Relaxed structures from a DFT study of these cases:
- a 2-atom Sn cluster on bare RuO2(110)
- a single Sn adatom on bare RuO2(110)
- a 3-atom Sn cluster on bare RuO2(110)
- a 4-atom Sn cluster on bare RuO2(110)
- a 5-atom Sn cluster on bare RuO2(110)
- a 6-atom Sn cluster on bare RuO2(110)

They can include metastable forms and reference structures, such as a clean host or a free molecule. Learned potentials proposed many of the starting structures, and made any amorphous part.

A slab (O72Ru36Sn6), relaxed in PBEsol with the first 36 atoms held:
114
Lattice="11.253 0 0 -4.1649 10.4539 0 0 0 27.3" pbc="T T F"
O 0 0 2
O 8.684 1.742 2
O 6.114 3.484 2
O 3.544 5.227 2
O 0.975 6.969 2
O -1.595 8.711 2
O 2.367 0.725 3.229
Ru 4.342 0.871 3.229
Ru 9.968 0.871 3.229
O 6.316 1.017 3.229
O -0.202 2.467 3.229
Ru 1.772 2.613 3.229
Ru 7.399 2.613 3.229
O 3.747 2.759 3.229
O 8.481 4.21 3.229
Ru -0.797 4.356 3.229
Ru 4.829 4.356 3.229
O 1.177 4.502 3.229
O 5.912 5.952 3.229
Ru 2.259 6.098 3.229
Ru 7.886 6.098 3.229
O -1.393 6.244 3.229
O 3.342 7.694 3.229
Ru -0.31 7.84 3.229
Ru 5.316 7.84 3.229
O 7.291 7.986 3.229
O 0.772 9.437 3.229
Ru -2.88 9.582 3.229
Ru 2.747 9.582 3.229
O 4.721 9.728 3.229
O 0 0 4.457
O 8.684 1.742 4.457
O 6.114 3.484 4.457
O 3.544 5.227 4.457
O 0.975 6.969 4.457
O -1.595 8.711 4.457
O 4.34 0.876 5.117
O 1.767 2.611 5.126
O -0.792 4.35 5.118
O 7.892 6.095 5.112
O 5.318 7.839 5.108
O 2.743 9.588 5.112
Ru 5.615 0.013 6.332
Ru 3.056 1.739 6.342
Ru -2.07 5.218 6.334
Ru 6.605 6.969 6.318
Ru 4.033 8.713 6.314
Ru 0.003 -0.001 6.396
O 1.972 0.137 6.378
O 6.709 1.61 6.374
Ru 8.682 1.744 6.389
O -0.601 1.88 6.384
O 4.139 3.345 6.367
Ru 0.487 3.483 6.351
Ru 6.108 3.487 6.391
O 8.082 3.623 6.377
O 1.577 5.088 6.382
Ru 3.543 5.225 6.378
O 5.515 5.365 6.365
O -0.989 6.827 6.371
Ru 0.977 6.97 6.388
O 2.943 7.109 6.363
O 7.692 8.573 6.37
Ru -1.592 8.709 6.389
O 0.373 8.852 6.372
O 5.121 10.317 6.369
O 7.89 6.094 7.532
O 5.323 7.846 7.533
O 2.749 9.59 7.521
O 4.343 0.873 7.576
O 1.782 2.611 7.555
O -0.807 4.365 7.572
O 8.664 1.733 8.308
O 6.081 3.484 8.326
O 3.563 5.261 8.286
O 0.965 6.959 8.321
O -1.585 8.687 8.307
O 7.087 10.446 8.328
Ru 7.878 6.14 9.404
Ru 5.331 7.875 9.409
Ru 2.761 9.572 9.388
O 2.38 0.713 9.525
Ru 9.973 0.895 9.525
O 6.311 0.962 9.548
O -0.212 2.471 9.485
Ru 1.746 2.599 9.526
Ru 7.337 2.554 9.511
Ru 4.849 4.447 9.524
O 5.937 6.007 9.517
Ru 2.284 6.149 9.535
O 3.376 7.727 9.521
O 7.294 7.996 9.537
Ru -2.853 9.578 9.527
Ru 4.35 0.818 9.564
O 8.427 4.225 9.623
Ru -0.793 4.359 9.56
O 1.232 4.517 9.593
O -1.433 6.229 9.617
Ru -0.304 7.803 9.564
O 0.81 9.403 9.562
O 4.717 9.742 9.561
O 3.732 2.799 9.65
O 0.956 6.896 10.689
O 0.056 0.09 10.774
O 8.714 1.799 10.809
O 6.053 3.424 10.816
O 3.608 5.384 10.826
O -1.537 8.759 10.825
Sn 4.426 2.432 11.739
Sn 8.834 3.609 11.808
Sn 0.665 4.151 11.869
Sn 1.176 1.309 12.041
Sn -0.572 9.919 12.236
Sn 3.318 5.007 12.831

A slab (O72Ru36Sn6, net moment 6.7 μB), relaxed in r2SCAN+rVV10 with the first 36 atoms held:
114
Lattice="11.253 0 0 -4.1649 10.4539 0 0 0 27.3" pbc="T T F"
O 0 0 2
O 8.684 1.742 2
O 6.114 3.484 2
O 3.544 5.227 2
O 0.975 6.969 2
O -1.595 8.711 2
O 2.367 0.725 3.229
Ru 4.342 0.871 3.229
Ru 9.968 0.871 3.229
O 6.316 1.017 3.229
O -0.202 2.467 3.229
Ru 1.772 2.613 3.229
Ru 7.399 2.613 3.229
O 3.747 2.759 3.229
O 8.481 4.21 3.229
Ru -0.797 4.356 3.229
Ru 4.829 4.356 3.229
O 1.177 4.502 3.229
O 5.912 5.952 3.229
Ru 2.259 6.098 3.229
Ru 7.886 6.098 3.229
O -1.393 6.244 3.229
O 3.342 7.694 3.229
Ru -0.31 7.84 3.229
Ru 5.316 7.84 3.229
O 7.291 7.986 3.229
O 0.772 9.437 3.229
Ru -2.88 9.582 3.229
Ru 2.747 9.582 3.229
O 4.721 9.728 3.229
O 0 0 4.457
O 8.684 1.742 4.457
O 6.114 3.484 4.457
O 3.544 5.227 4.457
O 0.975 6.969 4.457
O -1.595 8.711 4.457
O 4.353 0.875 5.105
O 1.776 2.619 5.102
O -0.798 4.367 5.105
O 7.882 6.102 5.109
O 5.321 7.848 5.115
O 2.752 9.58 5.109
Ru 3.062 1.744 6.325
Ru 0.487 3.489 6.325
Ru 9.155 5.237 6.34
Ru 1.477 10.443 6.34
Ru 0.004 0.005 6.404
O 1.98 0.149 6.373
O 6.712 1.597 6.393
Ru 8.683 1.748 6.413
O -0.593 1.894 6.373
O 4.144 3.341 6.387
Ru 6.118 3.49 6.412
O 8.087 3.636 6.376
O 1.571 5.086 6.387
Ru 3.549 5.233 6.404
O 5.521 5.378 6.38
O -1 6.826 6.393
Ru 0.978 6.975 6.412
Ru 6.602 6.975 6.353
O 2.953 7.118 6.38
O 7.686 8.569 6.393
Ru -1.589 8.713 6.413
Ru 4.037 8.714 6.353
O 0.386 8.858 6.376
O 5.116 10.312 6.393
O 4.346 0.87 7.552
O 1.771 2.612 7.567
O -0.8 4.359 7.553
O 7.877 6.095 7.598
O 5.307 7.826 7.582
O 2.747 9.573 7.598
O 0.024 0.035 8.33
O 8.687 1.778 8.339
O 3.544 5.225 8.33
O -1.563 8.728 8.339
O 6.136 3.526 8.35
O 1.005 7.005 8.35
Ru 4.347 0.891 9.406
Ru 1.772 2.613 9.426
Ru -0.78 4.368 9.407
Ru 7.971 6.136 9.545
Ru 5.361 7.905 9.532
O 7.327 8.016 9.525
Ru 2.751 9.675 9.544
O 4.736 9.773 9.525
O 2.382 0.746 9.613
Ru 9.981 0.899 9.561
O 6.308 1.087 9.592
O -0.188 2.489 9.613
O 3.743 2.748 9.566
Ru 7.424 2.661 9.6
O 8.538 4.221 9.612
Ru 4.801 4.317 9.567
O 1.169 4.494 9.566
Ru 2.234 6.057 9.567
O -1.324 6.262 9.593
Ru -0.275 7.881 9.6
O 0.762 9.493 9.612
Ru -2.858 9.604 9.56
O 5.9 5.985 9.746
O 3.377 7.696 9.747
O 7.053 10.4 10.837
O 8.656 1.664 10.883
O 6.18 3.605 10.907
O 3.47 5.117 10.866
O 1.062 7.075 10.907
O -1.657 8.657 10.883
Sn 6.545 5.471 11.789
Sn 2.661 8.105 11.789
Sn 6.121 9.026 12.074
Sn 7.934 0.528 12.428
Sn -2.445 7.563 12.425
Sn 3.71 5.471 12.862

A slab (O72Ru36Sn6, net moment 4.4 μB), relaxed in RPBE with the first 36 atoms held:
114
Lattice="11.253 0 0 -4.1649 10.4539 0 0 0 27.3" pbc="T T F"
O 0 0 2
O 8.684 1.742 2
O 6.114 3.484 2
O 3.544 5.227 2
O 0.975 6.969 2
O -1.595 8.711 2
O 2.367 0.725 3.229
Ru 4.342 0.871 3.229
Ru 9.968 0.871 3.229
O 6.316 1.017 3.229
O -0.202 2.467 3.229
Ru 1.772 2.613 3.229
Ru 7.399 2.613 3.229
O 3.747 2.759 3.229
O 8.481 4.21 3.229
Ru -0.797 4.356 3.229
Ru 4.829 4.356 3.229
O 1.177 4.502 3.229
O 5.912 5.952 3.229
Ru 2.259 6.098 3.229
Ru 7.886 6.098 3.229
O -1.393 6.244 3.229
O 3.342 7.694 3.229
Ru -0.31 7.84 3.229
Ru 5.316 7.84 3.229
O 7.291 7.986 3.229
O 0.772 9.437 3.229
Ru -2.88 9.582 3.229
Ru 2.747 9.582 3.229
O 4.721 9.728 3.229
O 0 0 4.457
O 8.684 1.742 4.457
O 6.114 3.484 4.457
O 3.544 5.227 4.457
O 0.975 6.969 4.457
O -1.595 8.711 4.457
O 4.349 0.869 5.149
O 1.775 2.618 5.145
O -0.802 4.362 5.149
O 7.878 6.099 5.157
O 5.319 7.845 5.168
O 2.751 9.575 5.156
O 1.972 0.14 6.432
O 6.713 1.6 6.444
Ru 3.059 1.742 6.391
O -0.599 1.884 6.432
O 4.146 3.345 6.443
Ru 0.487 3.486 6.391
O 8.081 3.631 6.436
O 1.573 5.089 6.443
Ru 9.153 5.237 6.411
O -0.997 6.828 6.445
Ru 6.603 6.971 6.433
O 7.688 8.57 6.448
Ru 4.033 8.714 6.433
O 0.382 8.851 6.436
O 5.117 10.313 6.448
Ru 1.478 10.44 6.411
Ru 0.001 0.001 6.459
Ru 8.682 1.745 6.453
Ru 6.115 3.488 6.467
Ru 3.547 5.231 6.457
O 5.516 5.372 6.451
Ru 0.977 6.971 6.468
O 2.95 7.112 6.451
Ru -1.592 8.71 6.453
O 4.344 0.866 7.641
O -0.802 4.356 7.641
O 1.766 2.604 7.657
O 7.881 6.087 7.705
O 5.313 7.835 7.688
O 2.738 9.574 7.704
O 0.007 0.011 8.434
O 8.679 1.76 8.412
O 6.13 3.509 8.447
O 3.541 5.222 8.426
O 0.991 6.993 8.447
O -1.577 8.713 8.412
Ru 4.335 0.875 9.532
Ru -0.791 4.35 9.532
Ru 1.763 2.599 9.57
O 2.373 0.731 9.731
Ru 9.95 0.875 9.675
O 6.289 1.066 9.723
O -0.198 2.474 9.731
Ru 7.415 2.627 9.71
O 3.729 2.734 9.666
Ru 4.796 4.313 9.691
O 1.161 4.476 9.666
Ru 2.232 6.051 9.691
Ru 7.953 6.106 9.737
O -1.336 6.237 9.724
Ru -0.304 7.86 9.711
Ru 5.334 7.865 9.68
O 7.308 7.978 9.683
Ru -2.869 9.566 9.674
Ru 2.73 9.648 9.736
O 4.707 9.741 9.683
O 8.524 4.202 9.762
O 0.749 9.474 9.761
O 5.888 5.962 9.886
O 3.361 7.676 9.886
O 6.165 3.553 11.039
O 3.448 5.084 11.032
O 1.02 7.043 11.039
O 7.039 10.381 10.955
O 8.653 1.668 11.053
O -1.652 8.656 11.052
Sn 6.568 5.392 12.048
Sn 2.581 8.098 12.047
Sn 6.107 9.008 12.287
Sn 7.918 0.536 12.65
Sn -2.434 7.552 12.648
Sn 3.66 5.399 13.078

A slab (O72Ru36Sn6, net moment 8.4 μB), relaxed in r2SCAN+rVV10 with the first 36 atoms held:
114
Lattice="11.253 0 0 -4.1649 10.4539 0 0 0 27.3" pbc="T T F"
O 0 0 2
O 8.684 1.742 2
O 6.114 3.484 2
O 3.544 5.227 2
O 0.975 6.969 2
O -1.595 8.711 2
O 2.367 0.725 3.229
Ru 4.342 0.871 3.229
Ru 9.968 0.871 3.229
O 6.316 1.017 3.229
O -0.202 2.467 3.229
Ru 1.772 2.613 3.229
Ru 7.399 2.613 3.229
O 3.747 2.759 3.229
O 8.481 4.21 3.229
Ru -0.797 4.356 3.229
Ru 4.829 4.356 3.229
O 1.177 4.502 3.229
O 5.912 5.952 3.229
Ru 2.259 6.098 3.229
Ru 7.886 6.098 3.229
O -1.393 6.244 3.229
O 3.342 7.694 3.229
Ru -0.31 7.84 3.229
Ru 5.316 7.84 3.229
O 7.291 7.986 3.229
O 0.772 9.437 3.229
Ru -2.88 9.582 3.229
Ru 2.747 9.582 3.229
O 4.721 9.728 3.229
O 0 0 4.457
O 8.684 1.742 4.457
O 6.114 3.484 4.457
O 3.544 5.227 4.457
O 0.975 6.969 4.457
O -1.595 8.711 4.457
O 4.338 0.872 5.105
O 1.772 2.62 5.109
O -0.806 4.34 5.113
O 7.875 6.088 5.112
O 5.313 7.828 5.112
O 2.748 9.575 5.106
Ru 5.632 0.006 6.321
Ru 3.043 1.75 6.348
Ru 9.154 5.212 6.346
O 1.975 0.142 6.387
O 6.718 1.59 6.374
Ru 8.695 1.728 6.419
O -0.585 1.875 6.389
O 4.132 3.336 6.368
Ru 0.486 3.48 6.359
Ru 6.11 3.474 6.391
O 8.084 3.617 6.389
O 1.552 5.085 6.392
Ru 3.531 5.222 6.409
O 5.51 5.367 6.393
O -1.014 6.812 6.359
Ru 0.955 6.972 6.411
Ru 6.593 6.961 6.363
O 2.937 7.113 6.404
O 7.684 8.553 6.368
Ru -1.594 8.7 6.39
Ru 4.042 8.693 6.35
O 0.38 8.864 6.362
O 5.12 10.292 6.372
Ru 7.089 10.44 6.406
O 4.35 0.896 7.575
O 1.792 2.627 7.606
O -0.817 4.33 7.574
O 7.895 6.126 7.593
O 5.337 7.866 7.606
O 2.756 9.594 7.562
O 6.096 3.436 8.315
O 3.505 5.193 8.321
O -1.584 8.678 8.297
O 7.088 10.414 8.337
O 8.709 1.68 8.355
O 0.87 6.989 8.358
Ru 4.372 0.845 9.432
O 5.893 5.963 9.449
Ru 2.715 9.568 9.415
O 8.46 4.186 9.484
Ru -0.781 4.359 9.511
Ru 4.869 4.382 9.496
Ru 2.171 6.129 9.548
Ru 7.875 6.057 9.535
O 3.282 7.697 9.509
Ru -2.796 9.623 9.522
O 2.412 0.745 9.556
Ru 9.98 0.815 9.617
O -0.172 2.411 9.589
Ru 1.752 2.604 9.56
Ru 7.41 2.583 9.561
O 1.148 4.506 9.629
Ru 5.256 7.822 9.584
O 0.748 9.447 9.65
O 6.33 1 9.651
O -1.427 6.199 9.701
Ru -0.382 7.833 9.706
O 4.681 9.707 9.694
O 7.294 7.977 9.805
O 3.8 2.744 9.87
O 6.186 3.565 10.806
O 0.913 6.99 10.769
O 8.76 1.831 10.902
O 3.526 5.281 10.88
O -4.077 10.359 10.899
O -1.686 8.713 10.985
Sn 9.685 3.34 11.937
Sn 3.016 3.458 11.866
Sn 7.631 8.548 11.942
Sn 7.144 4.894 12.079
Sn 4.629 6.749 12.061
Sn 4.883 4.635 14.017

A slab (O72Ru36Sn6, net moment 4.4 μB), relaxed in RPBE with the first 36 atoms held:
114
Lattice="11.253 0 0 -4.1649 10.4539 0 0 0 27.3" pbc="T T F"
O 0 0 2
O 8.684 1.742 2
O 6.114 3.484 2
O 3.544 5.227 2
O 0.975 6.969 2
O -1.595 8.711 2
O 2.367 0.725 3.229
Ru 4.342 0.871 3.229
Ru 9.968 0.871 3.229
O 6.316 1.017 3.229
O -0.202 2.467 3.229
Ru 1.772 2.613 3.229
Ru 7.399 2.613 3.229
O 3.747 2.759 3.229
O 8.481 4.21 3.229
Ru -0.797 4.356 3.229
Ru 4.829 4.356 3.229
O 1.177 4.502 3.229
O 5.912 5.952 3.229
Ru 2.259 6.098 3.229
Ru 7.886 6.098 3.229
O -1.393 6.244 3.229
O 3.342 7.694 3.229
Ru -0.31 7.84 3.229
Ru 5.316 7.84 3.229
O 7.291 7.986 3.229
O 0.772 9.437 3.229
Ru -2.88 9.582 3.229
Ru 2.747 9.582 3.229
O 4.721 9.728 3.229
O 0 0 4.457
O 8.684 1.742 4.457
O 6.114 3.484 4.457
O 3.544 5.227 4.457
O 0.975 6.969 4.457
O -1.595 8.711 4.457
O 4.34 0.875 5.15
O 1.769 2.616 5.153
O -0.81 4.33 5.159
O 7.866 6.082 5.159
O 5.309 7.823 5.162
O 2.754 9.573 5.153
Ru 5.632 0.004 6.388
O 1.973 0.131 6.442
O 6.721 1.593 6.432
Ru 3.042 1.747 6.412
O 4.129 3.341 6.427
Ru 0.485 3.477 6.43
Ru 6.106 3.475 6.446
O 1.553 5.088 6.443
Ru 9.152 5.208 6.412
O -1.012 6.804 6.393
Ru 6.59 6.959 6.439
O 7.682 8.551 6.412
Ru -1.593 8.69 6.411
Ru 4.044 8.691 6.425
O 0.377 8.854 6.415
O 5.128 10.294 6.439
Ru 8.693 1.724 6.469
O -0.588 1.863 6.467
O 8.081 3.609 6.459
Ru 3.525 5.221 6.459
O 5.5 5.362 6.465
Ru 0.951 6.969 6.461
O 2.929 7.104 6.471
Ru -4.156 10.432 6.465
O 4.352 0.894 7.662
O 1.788 2.62 7.697
O -0.804 4.346 7.662
O 7.889 6.11 7.691
O 5.335 7.862 7.706
O 2.749 9.589 7.657
O -1.615 8.648 8.343
O 6.079 3.427 8.417
O 3.473 5.186 8.428
O 0.846 6.975 8.446
O 8.69 1.66 8.452
O 7.098 10.383 8.453
Ru 4.347 0.834 9.556
O 8.446 4.157 9.628
Ru 4.845 4.37 9.637
O 5.875 5.95 9.62
Ru 2.692 9.555 9.553
O 2.403 0.738 9.688
Ru 9.99 0.796 9.723
O -0.19 2.414 9.718
Ru 1.747 2.584 9.704
Ru 7.397 2.566 9.682
Ru -0.824 4.332 9.672
Ru 7.85 6.033 9.687
Ru 2.136 6.124 9.677
O 3.272 7.686 9.658
O 0.719 9.442 9.728
Ru -2.753 9.546 9.681
O 6.312 0.98 9.813
O 1.12 4.479 9.8
Ru 5.242 7.808 9.779
Ru -0.471 7.869 9.819
O 4.655 9.698 9.837
O -1.464 6.181 9.88
O 3.785 2.731 10.033
O 7.285 7.94 9.959
O 0.868 6.991 10.837
O 8.771 1.823 11.026
O 6.179 3.557 10.951
O -4.044 10.351 11.014
O 3.489 5.28 11.067
O -1.684 8.738 11.25
Sn 2.958 3.449 12.11
Sn 9.724 3.264 12.215
Sn 7.57 8.52 12.175
Sn 7.129 4.854 12.334
Sn 4.585 6.787 12.321
Sn 4.843 4.628 14.336
